DFT results

3C-SiC(001)-2×1 with the rest of the surface covered by H, reaction H(g) + SiH3* → SiH2* + H2(g) (abstraction by a radical) at a surface Si atom, a neighbouring Si bears H, 1.52 nm² cell
functional: RPBE//r2SCAN+rVV10
remark: not checked against measurements
overall reaction energy, from separated reactants to separated products: -0.89 eV
reaction energy to the adsorbed product state, referenced to the separated reactants, before desorption: -0.89 eV
energy cost of desorbing the gaseous product from the surface: 0.00 eV

the reaction CHCC* → CCC* + H* on Co/Si-terminated CoSi2(110)
functional: rev-vdW-DF2
remark: not checked against measurements
ΔE$_{rxn}$ (species adsorbed separately): 0.86 eV

SiCl$_3$F* → SiCl$_3$* + F* on Si-terminated HfSi(210) (b < c < a)
functional: RPBE//rev-vdW-DF2
remark: not checked against measurements
ΔE$_{rxn}$ (species adsorbed separately): -1.50 eV

reaction CH3* → CH2* + H* on Si-terminated NiSi2(111) precovered with 3.5 CH3 per nm², 1.15 nm² cell
functional: rev-vdW-DF2
remark: not checked against measurements
ΔE$_{rxn}$ (species adsorbed separately): 0.87 eV

Si$_{0.5}$Ge$_{0.5}$(100)-(2×1), with one Cl on each dimer atom, etch step Cl(g) → Cl (on its neighbour Si), with none of the surface's bonds parted (the first reaction of Cl• near the Si-Si back bond of (*GeCl)(*Si)2SiCl), near the site: one Si atom starts bonded to Si at 2.35, Ge at 2.38, Ge at 2.40, Ge at 2.40 Å, 1.22 nm² cell
functional: rev-vdW-DF2//r2SCAN+rVV10
remark: not checked against measurements; its electronic state is in doubt; one random arrangement of the alloy; without the halogen atom's spin-orbit coupling
ΔE from the separated reactants to the product: -1.98 eV

La$_2$Si$_2$O$_7$ with an amorphous structure, reaction La-O + CH3OH → La-OCH3 + H-O of one molecule with one La-O bond, at one 2.36 Å bond picked for a low transition state, with the attacked La bonded to 6 O, and the leaving O to 1 Si and 2 La at angles of 101° and 165° to the bond
functional: r2SCAN+rVV10
remark: this method missed its lab check on reaction energies; a learned potential made the glass; other bonds change too; the search is unsure in glasses with a metal
product-state energy with the free molecule plus empty glass as the zero of energy (negative = more stable): -0.70 eV

hydroxylated monoclinic ZrO2(001), with 7.5 bridging OH per nm², reaction O-H* + O-Ta(NMe2)4* → (O)2Ta(NMe2)3* + HNMe2 (later ligand exchange; following O-H* + Ta(NMe2)5 → O-Ta(NMe2)4* + HNMe2; the grafted Ta is bonded to two O of the surface), 1.07 nm² cell
functional: HSE06-D3(BJ)//r2SCAN+rVV10
remark: not checked against measurements
reaction energy, separated-product limit, at the best site found: 0.65 eV
surface reaction energy before desorption of the gaseous product: -0.45 eV

H loss from SiH$_4$* to give SiH$_3$* and H* on the Si-terminated (110) facet of Mo$_3$Si already carrying 8.9 Si adatoms per nm², 1.35 nm² cell
functional: optB88-vdW//rev-vdW-DF2
remark: not checked against measurements
ΔE$_{rxn}$ (species adsorbed separately): -0.81 eV

CH$_3$N* → CH$_2$N* + H* on Al/Ru-terminated RuAl(110)
functional: RPBE//rev-vdW-DF2
remark: not checked against measurements
ΔE$_{rxn}$ (species adsorbed separately): -0.12 eV

organosilicate glass (SiCOH) with CH3/Si = 1 (Si$_{22}$C$_{22}$O$_{33}$H$_{66}$ model), reaction Si-CH3 + H2S → Si-SH + CH4 of one molecule with one Si-CH3 bond, at one 1.84 Å bond picked for a low transition state, with the attacked Si bonded to 3 O and 1 C, and the leaving C to 3 H and 1 Si at angles of 111°, 111° and 112° to the bond
functional: r2SCAN+rVV10
remark: this method missed its lab check on reaction energies; the glass is a bond-switching model
energy change on reaction (starting from the free gas and the empty glass, by-product lost to the gas phase, negative if energetically favoured): -0.69 eV

NH(a) + O(a) → OH(a) + N(a) on Ir(100)
functional: rev-vdW-DF2
remark: not checked against measurements
ΔE$_{rxn}$ (species adsorbed separately): 0.25 eV

silicon (100)-(2×1) with a single fluorine on each dimer atom, etch step (*Ge)2(*SiF)SiF + F(g) → Si-F-Si, with the radical bridging the two atoms whose bond has parted (F• breaking the Si-Si dimer bond; Ge in place of two of the site's Si neighbours), 1.18 nm² cell
functional: r2SCAN+rVV10
remark: not checked against measurements; the product isn't quite the equation's
reaction energy ΔE = E(product) − E(separated reactants), most favorable site found: -4.08 eV

SiH$_2$Cl$_2$* decomposition to SiHCl$_2$* + H* over Co/Si-terminated CoSi(100) with 13.7 atoms/nm² of predeposited silicon, 1.17 nm² cell
functional: rev-vdW-DF2
remark: not checked against measurements
ΔE$_{rxn}$ (species adsorbed separately): -0.98 eV

CH$_2$CH(CH$_2$)O(ads) → CH$_2$CHCH$_2$(ads) + O(ads) on the Rh(100) surface
functional: optB88-vdW//rev-vdW-DF2
remark: not checked against measurements
ΔE$_{rxn}$ (species adsorbed separately): -0.59 eV

reaction Sc(N(CH3)2)* + H* → Sc* + HN(CH3)2* on Sc/Si-terminated ScSi(010) (axes c < a < b)
functional: r2SCAN+rVV10//rev-vdW-DF2
remark: this method puts whole depositions too far uphill
ΔE$_{rxn}$ (species adsorbed separately): 1.39 eV

a-Si:H with 10 at.% H (H$_{12}$Si$_{108}$ model), reaction Si-Si + CH3OH → Si-OCH3 + H-Si of one molecule with one Si-Si bond, at one 2.29 Å bond picked as typical, with the attacked Si bonded to 2 H and 2 Si, and the leaving Si to 4 Si at angles of 101°, 103° and 132° to the bond
functional: r2SCAN+rVV10
remark: this method missed its lab check on reaction energies; a learned potential made the glass; other bonds change too; some cells of the glass have a lower form; the attacked bond doesn't fully break
product-state energy with the free molecule plus empty glass as the zero of energy (negative = more stable): 1.75 eV

clean (110)-oriented GaP surface, reaction Zn(CH3)2(g) → ZnCH3* + CH3* (dissociative adsorption; ZnCH3 goes to the P atom and CH3 to the Ga atom) at two bonded surface atoms (bare Ga and bare P), 1.25 nm² cell
functional: HSE06-D3(BJ)//r2SCAN+rVV10
remark: not checked against measurements
reaction energy from infinitely separated reactants to the product, best site found: -1.73 eV

surface reaction cyclo[C(CH$_3$)CH$_2$CH$_2$CH$_2$CH]* -> cyclo[C(CH$_3$)CH$_2$CH$_2$CHCH]* + H* on the (110) face of D0₂₃ ZrAl$_3$, Al-terminated
functional: rev-vdW-DF2
remark: not checked against measurements
ΔE$_{rxn}$ (species adsorbed separately): 0.08 eV

the reaction Hf(NH2)CpCl2* → Hf(HCl)Cp(NH)Cl* on Hf/N-terminated HfN(100)
functional: RPBE//rev-vdW-DF2
remark: this method puts whole depositions too far uphill
ΔE$_{rxn}$ (species adsorbed separately): 2.93 eV

As$_2$Se$_3$ with an amorphous structure, reaction As-Se + HF → As-F + H-Se of one molecule with one As-Se bond, at one 2.49 Å bond picked for a low transition state, with the attacked As bonded to 3 Se, and the leaving Se to 2 As at an angle of 90° to the bond
functional: PBE0-D3(BJ) on r2SCAN+rVV10 geometries
remark: the same calculation in r2SCAN+rVV10 missed its lab check on reaction energies; a learned potential made the glass
product-state energy with the free molecule plus empty glass as the zero of energy (negative = more stable): 0.49 eV

amorphous Si3N4 with 4.3 NH2 and 4.3 NH per nm², etch step (*N)3Si(OH) + H2O(g) + H2O(g) → (*N)2Si(OH)2 + *NH + H2O(g) (H2O breaking the Si-N back bond, with a second H2O as the proton's relay), at the Si that starts bonded to O at 1.65, N at 1.74, N at 1.75 and N at 1.77 Å, whose 1.75 Å bond breaks, 1.16 nm² cell
functional: HSE06-D3(BJ)//r2SCAN+rVV10
remark: not checked against measurements; its edge-sharing tetrahedra may be unusually reactive; one patch of a glass that a learned potential made; one site of one small amorphous model; the surface is metastable, as it has a lower form
energy of the separated products relative to the separated reactants: -0.59 eV
E(adsorbed products) − E(separated reactants): -1.05 eV
energy required to desorb the volatile reaction product: 0.46 eV

reaction TaCp2(NH)* → TaCp2N* + H* on N-terminated ε-TaN(10-11)
functional: rev-vdW-DF2
remark: this method puts whole depositions too far uphill; an adsorbate's ring lies on the surface, and has nearly left its metal
ΔE$_{rxn}$ (species adsorbed separately): -0.49 eV

Zn$_2$SiO$_4$ with an amorphous structure, reaction Zn-O + HF → Zn-F + H-O of one molecule with one Zn-O bond, at one 1.95 Å bond picked as typical, with the attacked Zn bonded to 4 O, and the leaving O to 1 Si and 2 Zn at angles of 109° and 135° to the bond
functional: PBE0-D3(BJ) on r2SCAN+rVV10 geometries
remark: the same calculation in r2SCAN+rVV10 missed its lab check on reaction energies; a learned potential made the glass; other bonds change too; the search is unsure in glasses with a metal; the attacked bond doesn't fully break
product-state energy with the free molecule plus empty glass as the zero of energy (negative = more stable): 0.52 eV

Ge(001) 2×1 surface without co-adsorbates, reaction Si2H5* → SiH2* + SiH3* (decomposition of an adsorbed fragment; the group's SiH3 moves to a surface Ge atom that is three or more bonds from its site, and its Si atom bonds to a surface Ge atom that is two bonds from its site) at the two atoms of one dimer (Ge-Si2H5 and Ge-H), 2.56 nm² cell
functional: RPBE//r2SCAN+rVV10
remark: not checked against measurements; the reference surface relaxed to a lower form
E$_{rxn}$ to the product, at the best site located: -0.28 eV